Computed values

Compound & Space group & Case & Functional & Remark & Result \\
\hline
Zr$_4$IrGa & P4/mcc & neutral Zr$_{\mathrm{Ga}}$, simulation box of 24 atoms & PBEsol & - & density of electronic states g(E) within roughly 0.4 eV on either side of the Fermi level 1.141 states/eV per atom \\
NiAg$_2$Al$_3$ & P-6m2 & neutral Al$_{\mathrm{i}}$, simulation box of 24 atoms & LDA & - & density of electronic states g(E) within roughly 0.4 eV on either side of the Fermi level 0.337 states/eV per atom \\
4Hc-TaSe$_2$ & - & Ge$_{\mathrm{Se}}$ (site 2 of 4), 4.17% Ge-doped & optB88-vdW & - & density of electronic states g(E) within roughly 0.4 eV on either side of the Fermi level 0.664 states/eV per atom \\
Ti$_7$Al & Fm-3m & Ga$_{\mathrm{Al}}$, 1 of 4 replaced & r2SCAN & - & density of electronic states g(E) within roughly 0.4 eV on either side of the Fermi level 1.378 states/eV per atom \\
FePtCo$_2$Mn$_8$ & Pm & - & LDA & doubtful: the run may have ended in a false, metastable or unconverged electronic or spin state & density of electronic states g(E) within roughly 0.4 eV on either side of the Fermi level 1.611 states/eV per atom; largest local spin magnetic moment μ$_{spin}$ 0.001 μ_B \\
Mo$_6$PtGa & Pm-3 & neutral V$_{\mathrm{Pt}}$, simulation box of 32 atoms & HISS & - & density of electronic states g(E) within roughly 0.4 eV on either side of the Fermi level 0.530 states/eV per atom \\
Y$_2$PdCuAl$_4$ & Amm2 & Au$_{\mathrm{Cu}}$, 1 of 4 replaced & r2SCAN & - & density of electronic states g(E) within roughly 0.4 eV on either side of the Fermi level 0.299 states/eV per atom \\
TaMn4Rh & F-43m & Ni substituting for Rh, 1 in 4 & rMS-RPBEl & doubtful: the average over energy may be far from the value at the Fermi level itself, and can even change the other way & density of electronic states g(E) within roughly 0.4 eV on either side of the Fermi level 1.224 states/eV per atom \\
Zr$_6$NbC$_7$ & R-3m & - & HSE06 & - & density of electronic states g(E) within roughly 0.4 eV on either side of the Fermi level 0.158 states/eV per atom \\
Ba4MgIn & P4/mmm & neutral Mg-on-Ba antisite (13-fold site), 24-atom cell & r2SCAN+SOC & - & density of electronic states g(E) within roughly 0.4 eV on either side of the Fermi level 0.967 states/eV per atom \\
inverse perovskite Sc$_3$InN & - & Pb$_{\mathrm{In}}$, 1 of 7 replaced & HISS & - & density of electronic states g(E) within roughly 0.4 eV on either side of the Fermi level 0.414 states/eV per atom \\
MoAs & P3m1 & Bi substituting for As, 1 in 18 & optPBE-vdW & - & density of electronic states g(E) within roughly 0.4 eV on either side of the Fermi level 0.502 states/eV per atom \\